First-principles data

We ran r²SCAN on a V_As+2H defect near the interface of Al2O3 on GaAs(001) with an As-terminated surface (0.7 Å deep in GaAs, interface 1, top As-terminated GaAs(001)/Al2O3 interface) (remark: one site in one model; a metastable level in HSE06; the same calculation in HSE06 missed its lab check) and found that its E_t − E_v (+1/0), GaAs is 0.65 eV.